{"compound": "Sr3In2O5F2", "space_group": "I4/mmm", "method": "r²SCAN", "bulk over shear modulus": 3.11, "longitudinal sound speed [km/s]": 5.37, "transverse sound speed [km/s]": 2.55, "mean sound speed [km/s]": 2.87, "Debye temperature [K]": 343, "minimum lattice thermal conductivity [W/(m K)]": 0.94}
{"compound": "hexagonal Ni3Nb2Ge", "space_group": "P63/mmc", "method": "r²SCAN", "remark": "metallic, and in good metals electrons carry most of the heat", "bulk over shear modulus": 1.96, "longitudinal sound speed [km/s]": 6.31, "transverse sound speed [km/s]": 3.48, "mean sound speed [km/s]": 3.87, "Debye temperature [K]": 487, "minimum lattice thermal conductivity [W/(m K)]": 1.3}
{"compound": "rhombohedral Ni4Ti3", "space_group": "R-3", "method": "r²SCAN", "remark": "metallic, and in good metals electrons carry most of the heat", "bulk over shear modulus": 4.50, "longitudinal sound speed [km/s]": 5.79, "transverse sound speed [km/s]": 2.40, "mean sound speed [km/s]": 2.71, "Debye temperature [K]": 345, "minimum lattice thermal conductivity [W/(m K)]": 1.1}
{"compound": "YPt9Ga2", "space_group": "P4/mmm", "method": "r²SCAN", "remark": "metallic, and in good metals electrons carry most of the heat", "bulk over shear modulus": 3.12, "longitudinal sound speed [km/s]": 4.21, "transverse sound speed [km/s]": 1.99, "mean sound speed [km/s]": 2.24, "Debye temperature [K]": 267, "minimum lattice thermal conductivity [W/(m K)]": 0.73}